Simulation summary

DFT-PBEsol gives FeMn3 (Pm-3m, no. 221) a bulk modulus B_0 of 314 GPa. r2SCAN+D3(BJ) gives ClH phase III (at 1 GPa) a lowest optical phonon frequency at Γ (imaginary shown as negative) of 81.47 cm-1. DFT (r2SCAN) predicts that NPSr3 (Cm, no. 8) has an atomic volume of 27.6 Å³ per atom. AM05 gives CuMn3Ni4 (Fmm2, no. 42) a magnetization M of 1.57 Bohr magnetons per atom. DFT (r2SCAN) gives Cd2Hg2MgSe5 (Imm2, no. 44) (remark: without LO-TO splitting) a highest phonon wavenumber at q = 0 (without LO–TO splitting) of 293 cm-1. hybrid DFT (HSE06) gives TiTeH2 (R-3m) (on the lattice of HfTeH2) a theoretical bandgap energy of 0.00 eV. mBEEF predicts that BiOS2Y (Ima2, no. 46) has an enthalpy of formation of -1.73 eV/atom. TASK gives Ba3C8Sr (C2, no. 5) (remark: doubtful) a reciprocal of the direction-averaged inverse hole effective mass of 5.368 m0. hybrid DFT (HSE06) gives RhAg4 (I4/m) a DOS within ~0.2 eV of E_F of 0.295 states/eV per atom. MN15 gives NaRhSe2 (R-3m) a theoretical bandgap energy of 2.98 eV. rVV10 gives Pt2Se7TeZr2 (P3m1, no. 156) a DOS within ~0.4 eV of E_F of 0.293 states/eV per atom. rVV10 predicts that Ga4H4S3Te (P1, no. 1) has an enthalpy of formation of -0.40 eV/atom.